Task: estimate the BLYP result for tetragonal IrNiGe4 (P4/mmm, no. 123).
Answer: density of states within about 0.2 eV of the Fermi level 0.320 states/eV per atom

Q: What does evGW@r2SCAN give for monoclinic CsRbPb2F6 (Pm, no. 6)?
A: The calculated smallest direct gap is 7.548 eV.

Q: What does GGA-PBEsol give for Sr2Ca2As2S (I4/mmm)?
A: The volume is 29.4 Å³ per atom.

Q: What does B3LYP give for monoclinic BiSb3O8 (C2, no. 5) (biaxial ε∥ = +1%, (001) plane)?
A: The calculated smallest direct gap is 4.227 eV.

Q: What does HSE give for orthorhombic ScMnFe2Co2 (Imm2, no. 44) (remark: doubtful: it relaxed to a cell whose proportions differ from the given one's by over 8%)?
A: The energy of formation is -0.24 eV per atom.

Task: estimate the revPBE0+SOC result for KNaCdSnS4 (I-4).
Answer: calculated smallest direct gap 3.834 eV

Task: estimate the rev-vdW-DF2 result for Cs2AgBiCl6 double perovskite (Fm-3m) (-1.6% biaxial strain in the (001) plane).
Answer: energy relative to the unstrained cell 2.933 meV/atom and mean in-plane stress, positive in tension -0.971 GPa

Task: estimate the r2SCAN+D3(BJ) result for monoclinic Sb4Se4I3Cl (Cm, no. 8).
Answer: density 5.260 g/cm³, mean distance to the nearest neighbour 2.878 Å, lattice constant a 26.76 Å, lattice constant b 4.091 Å, lattice constant c 7.058 Å and β of the conventional cell 95.00 °